VRuPtNi in Pmmm / PBEsol / density of states within about 0.4 eV of the Fermi energy: 0.973 states/eV per atom
Ca2ZnCdAsP in Pm, #6 / MACE-MPA-0 (machine-learned potential) / formation energy per atom: -0.70 eV per atom
HgZnO2(110) in I-42d, #122, 8.8 Å slab / PET-OMAD-S (machine-learned potential) / E_surf: 0.51 J/m2
Fe2Pd8Al(001) in C2/m, #12, 5.8 Å slab / PBEsol / density of states within about 0.2 eV of the Fermi energy: 0.837 states/eV per atom / spin polarization ratio near the Fermi energy: -38.14 % / highest spin magnetic moment among all atomic sites: 3.358 Bohr magnetons
MgAg8In2(100) in C2/m, #12, 14.3 Å slab / PBEsol / work function φ: 4.16 eV
Pt2Ni3CuAl6 in Cm, #8, Pt-site Au (next to 8 Al, 1 Cu, 4 Ni and 1 Pt), 1/6 substitution / optB88-vdW / density of states within about 0.4 eV of the Fermi energy: 0.290 states/eV per atom
Ag2SnBiTe4 in P2/m, #10, neutral antisite Ag on the Sn sublattice, calculated in a cell of 32 atoms / r2SCAN+SOC / density of states within about 0.4 eV of the Fermi energy: 0.367 states/eV per atom
Li2PbGeCl6 in R3, #146, neutral antisite Ge on the Cl sublattice (site 2 of 2), supercell size: 40 atoms, reference: pure elements / r²SCAN / ΔEf: 4.41 eV